## Al(CH3CH(CH2)CH3) adsorbed on Al-terminated D023-ZrAl3(110)
rev-vdW-DF2 results
shortest adsorbate-to-substrate Al–Zr bond distance: 2.70 angstrom
d_min(Al_ads-Al_surf): 2.91 angstrom
aluminum–carbon bond length in the adsorbate: 1.99 angstrom
r_max(C–C), adsorbate-internal bonds: 1.54 angstrom